{"compound": "AlInSc₂N₄", "space_group": "No. 65", "system": "-2% [100] uniaxial strain", "method": "LAK", "remark": "doubtful", "electron band mass [m0]": 0.37}
{"compound": "ZnMgSe₂", "space_group": "No. 156", "method": "PBE", "electron band mass [m0]": 0.14}
{"compound": "8H-SiC", "method": "PBE", "electron band mass [m0]": 0.38, "measured": "SiC (α, P63mc): electron mass 0.6 m_e (averaged effective mass)"}
{"compound": "AlYIn₂Sc₂N₆", "space_group": "No. 8", "method": "LDA", "electron band mass [m0]": 0.31}
{"compound": "Ti₂CaBaO₆", "space_group": "No. 123", "system": "ε_biax = +1.5% in the (110) plane", "method": "GLLB-SC", "electron band mass [m0]": 0.77}
{"compound": "Li₈Se₃O", "space_group": "No. 221", "method": "PBE", "electron band mass [m0]": 0.42}
{"compound": "La2Ti2O7", "space_group": "Cmc21", "system": "-2.25% biaxial strain in the (001) plane", "method": "PBE", "electron band mass [m0]": 3.06}
{"compound": "AuNaBr₂", "space_group": "No. 166", "system": "under 0.5 GPa pressure", "method": "PBEsol", "electron band mass [m0]": 0.24}
{"compound": "In₃Sc₂YN₆", "space_group": "No. 8", "system": "ε_biax = +1.2% in the (001) plane", "method": "PBE", "electron band mass [m0]": 0.19}
{"compound": "TaK₂PO₆", "space_group": "No. 225", "method": "PBEsol", "electron band mass [m0]": 0.71}
{"compound": "PbHfZn₂O₆", "space_group": "No. 146", "method": "rSCAN", "electron band mass [m0]": 0.32}
{"compound": "SiO2", "space_group": "Pccn", "system": "+3% biaxial strain in the (100) plane", "method": "r2SCAN", "electron band mass [m0]": 0.52, "measured": "SiO2 (amorphous): electron mass 0.5 m_e (film, tunnelling effective mass, thermally grown thin oxide, Fowler-Nordheim tunnelling)"}
{"compound": "rutile TiO₂", "space_group": "No. 136", "system": "strained +3.6% in shear between [110] and [001]", "method": "AM05", "remark": "doubtful", "electron band mass [m0]": 0.81, "measured": "unstrained TiO2 (anatase, I41/amd): electron mass 1 m_e (smallest effective mass, slightly oxygen-deficient)"}
{"compound": "Lu₃GaO₆", "space_group": "No. 146", "method": "r2SCAN", "electron band mass [m0]": 0.38}
{"compound": "In₃PAs₂", "space_group": "No. 25", "method": "r2SCAN", "electron band mass [m0]": 0.03}
{"compound": "PbHgS2", "space_group": "P3m1", "method": "r2SCAN", "electron band mass [m0]": 0.20}
{"compound": "Zn₃MgO₄", "space_group": "No. 38", "system": "+2% [100] uniaxial strain", "method": "PBEsol", "electron band mass [m0]": 0.21}
{"compound": "TiHfSr₂O₆", "space_group": "No. 38", "system": "ε_biax = -0.75% in the (001) plane", "method": "vdW-DF-cx", "electron band mass [m0]": 1.76}
{"compound": "LuBaNa₃Se₄", "space_group": "No. 215", "system": "+1.5% uniaxial deformation along [001], cell otherwise fixed", "method": "PBEsol", "electron band mass [m0]": 0.30}
{"compound": "In₂As₃Al₃N₈", "space_group": "No. 6", "method": "PBEsol", "electron band mass [m0]": 0.43}
{"compound": "ZnS", "space_group": "No. 156", "system": "ε_biax = -3% in the (0001) plane", "method": "PBE", "electron band mass [m0]": 0.19, "measured": "unstrained ZnS (hexagonal (C6v)): electron mass 0.28 m_e (single crystal)"}
{"compound": "B2NP", "space_group": "Amm2", "method": "LDA", "electron band mass [m0]": 0.44}
{"compound": "Al₅GaP₆", "space_group": "No. 156", "method": "LDA", "electron band mass [m0]": 0.32}
{"compound": "h-BN", "space_group": "P63/mmc", "system": "at 1.5 GPa", "method": "r2SCAN", "electron band mass [m0]": 0.49}